Simulation summary

When the Sn8Ga15PtO32 (02-1) surface [P1, triclinic] is calculated with DFT (r2SCAN) (remark: perhaps lowered by a distortion), the surface energy is 0.83 J/m2.

We ran DFT-PBEsol on the SnGe2Si (213) surface [I-42d, tetragonal] (remark: may be polar) and found that its surface energy is 1.02 J/m2.

We ran DFT (r2SCAN) on the Sn3Zr5P (11-20) surface [P6_3/mcm, hexagonal] and found that its surface energy is 1.68 J/m2.

We ran DFT (r2SCAN) on the (21-31) surface of Ce2Co12P7 [P-6] and found that its surface energy is 1.74 J/m2.

When the (100) surface of CoIn31Sn16Se16 [P2] is calculated with r2SCAN+rVV10, the surface energy is 0.61 J/m2.

When the (221) surface of In32SiP31 [P-43m] is calculated with r2SCAN+rVV10, the surface energy is 1.05 J/m2.

We ran r2SCAN+rVV10 on the (100) surface of ZrZnAl2 [P4/mmm] and found that its surface energy is 2.00 J/m2.

We ran r2SCAN+rVV10 on the (10-3) surface of Sb3TeSe6 [P21/m] (remark: perhaps lowered by a distortion) and found that its surface energy is 0.21 J/m2.

When the Ga16Co7Ti6 (110) surface [I4/mmm, tetragonal] is calculated with DFT (r2SCAN), the surface energy is 1.55 J/m2.

We ran DFT (r2SCAN) on the (001) surface of ScReAl [Imma] and found that its surface energy is 2.03 J/m2.

We ran DFT (r2SCAN) on the RuTa11Si24 (130) surface [C2, monoclinic] and found that its surface energy is 2.20 J/m2.

We ran DFT (r2SCAN) on the ZrAg2TeO6 (21-31) surface [R-3, rhombohedral] and found that its surface energy is 1.13 J/m2.

We ran DFT (r2SCAN) on the kesterite ZnCu2SiTe4 (110) surface and found that its surface energy is 0.49 J/m2.

We ran DFT (r2SCAN) on the (11-20) surface of OsB [P-6m2] and found that its surface energy is 3.57 J/m2.

We ran DFT (r2SCAN) on the Th3Si2S (105) surface [Immm, orthorhombic] and found that its surface energy is 1.11 J/m2.

We ran r2SCAN+rVV10 on the PrGeBi (041) surface [Cmcm, orthorhombic] and found that its surface energy is 0.89 J/m2.